Calculated properties

At the PBEsol+D3 level, Li6MgF8 (Fm-3m) (+1% biaxial strain in the (110) plane) shows a conduction-band effective mass of 0.72 m_e.
According to PBE, thortveitite-type Cd2V2O7 (-1.2% biaxial strain parallel to (001)) has a conduction-band effective mass of 1.51 m_e.
At the PBE level, Hf2ZrMoO8 (Amm2) shows a conduction-band effective mass of 1.16 m_e.
At the SCAN level, ordered AlP0.8As0.2 (Cm) (remark: doubtful) shows a conduction-band effective mass of 0.32 m_e.
According to PBEsol, ordered AlAs0.5P0.5 (R3m) has a conduction-band effective mass of 0.31 m_e.
At the AM05 level, LiYSeTe (P3m1) shows a conduction-band effective mass of 0.54 m_e.
At the LDA level, RbInTe2 (I4/mcm) shows a conduction-band effective mass of 0.27 m_e.
According to PBEsol, thortveitite (Sc2Si2O7) (under biaxial strain of -3% in the (001) plane, other dimensions fixed) has a conduction-band effective mass of 1.91 m_e.
According to r2SCAN, In2AlP2As (P3m1) has a conduction-band effective mass of 0.10 m_e.
According to LAK, La2TaNbO8 (P2) (constrained to the Lu2TaNbO8 lattice) has a conduction-band effective mass of 2.39 m_e.
According to LDA, MgGaAlSe4 (I-4) (pressure: 4 GPa) has a conduction-band effective mass of 0.20 m_e.
At the SCAN level, Pb2Sn4SSe5 (Cm) (remark: doubtful: the gap is so narrow that the bands may be inverted) shows a conduction-band effective mass of 0.18 m_e.